Computed values

Formula, Symmetry, Method, Result
Li3Rh2, I4/mmm, DFT (r2SCAN), density 5.59 g/cm³; energy above competing phases 466 meV/atom; cohesive energy 2.80 eV/atom; states at Fermi level 0.52 per eV per atom
SrLaPt2Sb2, P-6m2, DFT (PBEsol), density 9.33 g/cm³; states at Fermi level 0.45 per eV per atom